Formula	Symmetry	Case	Functional	Remark	Result
orthorhombic nickel monogermanide	Pnma, orthorhombic	-	DFT-LDA	-	density of states N(E) averaged over approximately E$_F$ ± 0.2 eV 0.327 states/eV per atom
VW	Fd-3m	+0.75% biaxial strain in the (111) plane	r2SCAN meta-GGA	-	density of states N(E) averaged over approximately E$_F$ ± 0.2 eV 0.909 states/eV per atom; mean Fermi speed 5.049 10⁵ m/s; E$_{strain}$ 1.435 meV per atom; mean in-plane stress (negative in compression) 2.079 GPa
LuZrPd2Sb2	P-3m1	-	DFT-LDA	-	density of states N(E) averaged over approximately E$_F$ ± 0.2 eV 0.538 states/eV per atom
IrAl7	Pmmm	-	GAM	-	density of states N(E) averaged over approximately E$_F$ ± 0.2 eV 0.298 states/eV per atom
GaCu$_2$Ti	Fm$\bar{3}$m, cubic	-	DFT (PBEsol)	-	density of states N(E) averaged over approximately E$_F$ ± 0.2 eV 0.415 states/eV per atom; mean Fermi speed 5.004 10⁵ m/s; Drude ħω_p (rms average over x, y and z) 4.738 eV; (ρλ)_avg over directions 11.43 10⁻¹⁶ Ω m²
ZrHf$_2$N	Cmmm, orthorhombic	-	DFT (PBEsol)	-	density of states N(E) averaged over approximately E$_F$ ± 0.2 eV 0.445 states/eV per atom; mean Fermi speed 3.926 10⁵ m/s; shear modulus (VRH average) 72.38 GPa; E$_{Hill}$ 186.2 GPa; Drude ħω_p (rms average over x, y and z) 3.673 eV; (ρλ)_avg over directions 18.27 10⁻¹⁶ Ω m²
MoAs	P4/nmm	-	DFT-LDA	-	density of states N(E) averaged over approximately E$_F$ ± 0.2 eV 0.555 states/eV per atom; mean Fermi speed 5.171 10⁵ m/s; Drude ħω_p (rms average over x, y and z) 5.695 eV; in-plane Drude plasma frequency 5.935 eV; c-axis Drude plasma frequency 5.183 eV; (ρλ)_avg over directions 9.385 10⁻¹⁶ Ω m²
WSSe	C2/m	-	optPBE-vdW	-	density of states N(E) averaged over approximately E$_F$ ± 0.2 eV 0.385 states/eV per atom
Ta2V3Co	R-3m	-	HSE06 hybrid DFT	-	density of states N(E) averaged over approximately E$_F$ ± 0.2 eV 0.817 states/eV per atom; shear modulus (VRH average) 82.47 GPa; E$_{Hill}$ 221.6 GPa; C11 336.4 GPa; C12 181.6 GPa; C13 172.2 GPa
RhIrBaO$_6$	P312, trigonal	+0.5% uniaxial strain along [0001]	MN15-L	-	density of states N(E) averaged over approximately E$_F$ ± 0.2 eV 0.338 states/eV per atom
Y2SbO2	I4/mmm	-	DFT (PBEsol)	-	density of states N(E) averaged over approximately E$_F$ ± 0.2 eV 0.131 states/eV per atom; shear modulus (VRH average) 38.73 GPa; E$_{Hill}$ 99.97 GPa; C11 152.9 GPa; C12 69.45 GPa; C13 39.34 GPa
TiNb2TaC4	Pmmm	-	HSE06 hybrid DFT	-	density of states N(E) averaged over approximately E$_F$ ± 0.2 eV 0.298 states/eV per atom
Zr2SiAsTe2	P-4m2	+0.75% biaxial strain in the (001) plane	HSE06+D3(BJ)	-	density of states N(E) averaged over approximately E$_F$ ± 0.2 eV 0.207 states/eV per atom; E$_{strain}$ 1.349 meV per atom; mean in-plane stress (negative in compression) 1.018 GPa
Pb5Si2C	P3m1	-	r2SCAN meta-GGA	doubtful	density of states N(E) averaged over approximately E$_F$ ± 0.2 eV 0.326 states/eV per atom
PtLaP	I4$_1$md, tetragonal	-	vdW-DF-cx	-	density of states N(E) averaged over approximately E$_F$ ± 0.2 eV 0.453 states/eV per atom
Nb2W3Al	R-3m	on the lattice of Nb2V3Al	AM05+SOC	-	density of states N(E) averaged over approximately E$_F$ ± 0.2 eV 0.425 states/eV per atom